Calculated properties

amorphous Sn63Al27In10 oxide was studied in r2SCAN meta-GGA (remark: a learned potential made the glass), where its static dielectric constant equals 12.9. Within r2SCAN meta-GGA, amorphous Hf82Ta11Y7 oxide (remark: a learned potential made the glass) is found to have a static dielectric constant of 18.3. glassy aluminum niobium oxide (Nb/(Al+Nb) = 0.35) was studied in r2SCAN+rVV10 (remark: a learned potential made the glass), where its density equals 3.942 g/cm³, its Young's modulus equals 124 GPa, its mean coordination of the cations equals 5.09, its mean bond length equals 1.884 Å and its formation energy equals -3.06 eV/atom. glassy hafnium tantalum barium oxide (Ta/(Hf+Ta+Ba) = 0.31, Ba/(Hf+Ta+Ba) = 0.08) was studied in r2SCAN with HSE06's shift (remark: a learned potential made the glass), where its calculated Tauc gap equals 4.86 eV and its refractive index at 633 nm equals 2.072.